Formula; Space group; Theory; Result
Bi1 Cl1 Cu1 P1; Pmn2_1, orthorhombic; DFT-PBEsol; bulk modulus K 46 GPa
Cd2 F6 Mg1; P-3m1, trigonal; DFT-PBEsol; "isotropic shear modulus μ (Hill approximation) 27.85 GPa; E_Hill 76.90 GPa; C11 136.1 GPa; C12 88.31 GPa; C13 93.97 GPa"